DFT results

Q: What does r2SCAN give for amorphous B0.59Si0.41O1.705 (remark: a learned potential made the glass)?
A: The static dielectric constant ε_0 is 3.61.

Task: estimate the r2SCAN+rVV10 result for amorphous B0.39H0.35N0.26 (density 2.630 g/cm³) (remark: a learned potential made the glass).
Answer: modulus of elasticity in tension 397 GPa, mean coordination number ⟨r⟩ 4.20, average nearest-neighbor bond length 1.575 Å, energy of formation from the elements -0.329 eV atom⁻¹ and p 33 GPa

Q: What does r2SCAN+rVV10 give for amorphous Ta0.54Ba0.46O1.81 (remark: a learned potential made the glass)?
A: The mass density ρ_m is 6.744 g/cm^3, the modulus of elasticity in tension is 56.3 GPa, the mean coordination of the cations is 6.52, the average nearest-neighbor bond length is 2.409 Å and the energy of formation from the elements is -3.22 eV atom⁻¹.

Task: estimate the r2SCAN result for amorphous Hf0.54Y0.36Sr0.1O1.72 (remark: a learned potential made the glass).
Answer: static dielectric constant ε_0 18.3

Q: What does r2SCAN give for amorphous Ge26Se74 (remark: a learned potential made the glass)?
A: The static dielectric constant ε_0 is 7.96.

Task: estimate the r2SCAN result for amorphous In0.56Zn0.44O1.28 (remark: a learned potential made the glass).
Answer: static dielectric constant ε_0 15.2

Task: estimate the r2SCAN with HSE06's shift result for amorphous As23Ge27S19Se31 (remark: a learned potential made the glass; this method failed a lab check: Tauc gap, between like materials).
Answer: calculated optical band gap (Tauc) 1.52 eV

Q: What does r2SCAN+rVV10 give for amorphous Zr0.47Si0.29Y0.24O1.88 (remark: a learned potential made the glass)?
A: The mass density ρ_m is 4.537 g/cm^3, the modulus of elasticity in tension is 110 GPa, the mean coordination of the cations is 5.66, the average nearest-neighbor bond length is 2.079 Å and the energy of formation from the elements is -3.50 eV atom⁻¹.

Q: What does r2SCAN+rVV10 give for amorphous SiO2 (remark: a learned potential made the glass)?
A: The mass density ρ_m is 2.171 g/cm^3, the mean coordination of the cations is 4.01, the average nearest-neighbor bond length is 1.621 Å and the energy of formation from the elements is -2.97 eV atom⁻¹.

Task: estimate the r2SCAN with HSE06's shift result for amorphous As24Ge32Te44 (remark: a learned potential made the glass).
Answer: index of refraction at 1550 nm 4.418

Task: estimate the r2SCAN+rVV10 result for amorphous Ge30Sb21Se26S23 (remark: a learned potential made the glass).
Answer: mass density ρ_m 4.544 g/cm^3, modulus of elasticity in tension 26.7 GPa, mean coordination number ⟨r⟩ 2.84, average nearest-neighbor bond length 2.497 Å and energy of formation from the elements -0.127 eV atom⁻¹

Task: estimate the r2SCAN result for amorphous Al46Ca25B19Si10 oxide (remark: a learned potential made the glass).
Answer: static dielectric constant ε_0 8.77